Calculated properties

r2SCAN run on AgYYbS3 (C2/m) finished: mean Bader charge (Ag) = 0.34 e, mean Bader charge (Yb) = 1.61 e, mean Bader charge (Y) = 1.98 e, mean Bader charge (S) = -1.31 e
r2SCAN run on Ag2AsS2 (C2/m) finished: mean Bader charge (Ag) = 0.39 e, mean Bader charge (As) = 0.56 e, mean Bader charge (S) = -0.67 e
r2SCAN+rVV10 run on C2H8Cl2N4O2Zn (P-1) finished: mean Bader charge (Zn) = 1.26 e, mean Bader charge (C) = 2.04 e, mean Bader charge (O) = -1.28 e, mean Bader charge (N) = -1.31 e, mean Bader charge (H) = 0.48 e, mean Bader charge (Cl) = -0.68 e
r2SCAN+rVV10 run on Cs3TcN3 (C2/m) finished: mean Bader charge (Cs) = 0.76 e, mean Bader charge (Tc) = 1.64 e, mean Bader charge (N) = -1.31 e
r2SCAN+U run on Ba3PaV2O9 (Cm) finished: mean Bader charge (Ba) = 1.58 e, mean Bader charge (Pa) = 2.83 e, mean Bader charge (V) = 2.08 e, mean Bader charge (O) = -1.30 e
r2SCAN+rVV10 run on SrBi2O7B2 (P6_3/m) finished: mean Bader charge (Sr) = 1.65 e, mean Bader charge (Bi) = 1.96 e, mean Bader charge (B) = 2.40 e, mean Bader charge (O) = -1.48 e
r2SCAN run on Ga3CrV12 (Pmmm) finished: mean Bader charge (V) = 0.36 e, mean Bader charge (Cr) = -0.78 e, mean Bader charge (Ga) = -1.18 e
r2SCAN+rVV10 run on Cs2Co2PdSe4 (Fmmm) finished: mean Bader charge (Cs) = 0.78 e, mean Bader charge (Co) = 0.51 e, mean Bader charge (Pd) = 0.02 e, mean Bader charge (Se) = -0.65 e
r2SCAN run on Ga3ZnSr2 (Fmmm) finished: mean Bader charge (Sr) = 1.38 e, mean Bader charge (Zn) = -0.52 e, mean Bader charge (Ga) = -0.75 e
r2SCAN run on Sr2NpHfS6 (P21/c) finished: mean Bader charge (Sr) = 1.57 e, mean Bader charge (Np) = 2.04 e, mean Bader charge (Hf) = 2.28 e, mean Bader charge (S) = -1.24 e
r2SCAN run on Ag5Sc6 (Immm) finished: mean Bader charge (Sc) = 1.47 e, mean Bader charge (Ag) = -1.77 e
r2SCAN run on In3La (I4/mmm) finished: mean Bader charge (La) = 1.24 e, mean Bader charge (In) = -0.41 e